First-principles data

Task: estimate the AFQMC on cohesion (with the RPA's size correction) result for magnesium metaborate in C2/c, monoclinic.
Answer: cohesive energy by AFQMC 6.31 eV per atom and share of the cohesive energy that comes from correlation 28 %

Task: estimate the AFQMC on cohesion (with the RPA's size correction) result for ZnIn2SnP4 in I-42m, tetragonal.
Answer: cohesive energy by AFQMC 3.302 eV per atom and share of the cohesive energy that comes from correlation 50 %

Task: estimate the AFQMC on cohesion (with the RPA's size correction) result for CaMgS2 in R-3m, rhombohedral.
Answer: cohesive energy by AFQMC 4.418 eV per atom and share of the cohesive energy that comes from correlation 29 %

Task: estimate the AFQMC on cohesion (with the RPA's size correction) result for stannite CuZn2InS4.
Answer: cohesive energy by AFQMC 3.476 eV per atom and share of the cohesive energy that comes from correlation 41 %

Q: What does AFQMC on cohesion (with the RPA's size correction) give for antiperovskite Ca3BiN in Pm-3m?
A: The cohesive energy by AFQMC is 3.686 eV per atom and the share of the cohesive energy that comes from correlation is 45 %.

Task: estimate the AFQMC on cohesion (with the RPA's size correction) result for NaBiSe2 in R-3m, rhombohedral.
Answer: cohesive energy by AFQMC 3.04 eV per atom and share of the cohesive energy that comes from correlation 57.7 %

Task: estimate the AFQMC on cohesion (with the RPA's size correction) result for RbScO2 in P63/mmc, hexagonal.
Answer: cohesive energy by AFQMC 5.51 eV per atom and share of the cohesive energy that comes from correlation 35 %

Q: What does AFQMC on cohesion (with the RPA's size correction) give for KNaCdO2 in C2/c, monoclinic?
A: The cohesive energy by AFQMC is 3.05 eV per atom and the share of the cohesive energy that comes from correlation is 50.4 %.

Task: estimate the AFQMC on cohesion (with the RPA's size correction) result for stannite-type copper zinc germanium sulfide.
Answer: cohesive energy by AFQMC 3.691 eV per atom and share of the cohesive energy that comes from correlation 48 %

Task: estimate the AFQMC on cohesion (with the RPA's size correction) result for Mg2SeS in P-4m2, tetragonal.
Answer: cohesive energy by AFQMC 3.777 eV per atom and share of the cohesive energy that comes from correlation 28 %

Q: What does AFQMC on cohesion (with the RPA's size correction) give for Ag2GaAlS4 in I-4, tetragonal?
A: The cohesive energy by AFQMC is 3.844 eV per atom and the share of the cohesive energy that comes from correlation is 40 %.

Q: What does AFQMC on cohesion (with the RPA's size correction) give for α-LiAlO2 in R-3m?
A: The cohesive energy by AFQMC is 5.70 eV per atom and the share of the cohesive energy that comes from correlation is 30 %.

Task: estimate the AFQMC on cohesion (with the RPA's size correction) result for Mg2PN3 in Cmc21, orthorhombic.
Answer: cohesive energy by AFQMC 4.65 eV per atom and share of the cohesive energy that comes from correlation 43 %

Task: estimate the AFQMC on cohesion (with the RPA's size correction) result for Ag2BeGeS4 in I-4, tetragonal.
Answer: cohesive energy by AFQMC 3.737 eV per atom and share of the cohesive energy that comes from correlation 42 %

Task: estimate the AFQMC on cohesion (with the RPA's size correction) result for InGaAsP in R3m, rhombohedral.
Answer: cohesive energy by AFQMC 3.40 eV per atom and share of the cohesive energy that comes from correlation 48 %

Task: estimate the AFQMC on cohesion (with the RPA's size correction) result for Mg2ZnO3 in P-3m1.
Answer: cohesive energy by AFQMC 4.66 eV per atom and share of the cohesive energy that comes from correlation 33 %

Q: What does AFQMC on cohesion (with the RPA's size correction) give for xenotime YPO4 in I41/amd?
A: The cohesive energy by AFQMC is 6.48 eV per atom and the share of the cohesive energy that comes from correlation is 32 %.

Q: What does AFQMC on cohesion (with the RPA's size correction) give for In2AlAsSe3 in Cm, monoclinic?
A: The cohesive energy by AFQMC is 3.465 eV per atom and the share of the cohesive energy that comes from correlation is 43 %.

Task: estimate the AFQMC on cohesion (with the RPA's size correction) result for tristrontium aluminate in I4/mmm, tetragonal.
Answer: cohesive energy by AFQMC 5.78 eV per atom and share of the cohesive energy that comes from correlation 32 %

Task: estimate the AFQMC on cohesion (with the RPA's size correction) result for CsLiCl2 in P4/nmm, tetragonal.
Answer: cohesive energy by AFQMC 3.47 eV per atom and share of the cohesive energy that comes from correlation 25.6 %

Task: estimate the AFQMC on cohesion (with the RPA's size correction) result for Li2GeTeO6 in R3.
Answer: cohesive energy by AFQMC 4.389 eV per atom and share of the cohesive energy that comes from correlation 48 %

Q: What does AFQMC on cohesion (with the RPA's size correction) give for A-type Y2O3 in P-3m1?
A: The cohesive energy by AFQMC is 7.22 eV per atom and the share of the cohesive energy that comes from correlation is 29 %.
In experiments on Y2O3 (Ia-3), the cohesive energy is 7.257 eV per atom (heats of formation).

Q: What does AFQMC on cohesion (with the RPA's size correction) give for Tl2BaTe2 in R-3m, rhombohedral?
A: The cohesive energy by AFQMC is 3.259 eV per atom and the share of the cohesive energy that comes from correlation is 42 %.

Task: estimate the AFQMC on cohesion (with the RPA's size correction) result for Ra2HBr2F in P4/nmm, tetragonal.
Answer: cohesive energy by AFQMC 3.99 eV per atom and share of the cohesive energy that comes from correlation 25 %